First-principles data

[r2SCAN meta-GGA] Pd3Cd in I4/mmm: magnetic moment per atom = 0.00 μ_B/atom
[HSE06 hybrid DFT] Ba3CaTi4O12 in I4mm: calculated E_g (direct) = 3.52 eV